Simulation summary

At the DD-r²SCAN level, Sn on Hf's site next to Y on Hf's site in monoclinic HfO2 in P21/c (in its lowest form at each charge) (remark: not checked against measurements) shows a relaxation volume (charge -1, Fermi level at the valence band top) of 8.7 Å³, a relaxation volume (charge -1, Fermi level at the conduction band bottom) of 7.4 Å³, a slope of the formation energy with tensile biaxial strain in the (001) plane (charge -1, Fermi level at the valence band top) of -118 meV/% and a slope of the formation energy with tensile strain under uniaxial stress along [100] (charge -1, Fermi level at the valence band top) of -91 meV/%.
According to r²SCAN + T-matrix and Boltzmann transport, a vanadium-on-Al substitution in corundum (aluminum oxide) (direction-averaged, defect charge +2, carrier-phonon scattering not included) (remark: this method missed its lab check on dopants that give free carriers; the defect's scattering is probably a little low) has a lattice thermal conductivity at 300 K (1e17 defects/cm³) of 39.5 W/(m K), a lattice thermal conductivity at 300 K (1e18 defects/cm³) of 39.4 W/(m K), a lattice thermal conductivity at 300 K (1e19 defects/cm³) of 38.5 W/(m K), a lattice thermal conductivity at 300 K (1e20 defects/cm³) of 32.4 W/(m K) and a lattice thermal conductivity at 300 K (1e21 defects/cm³) of 19.0 W/(m K).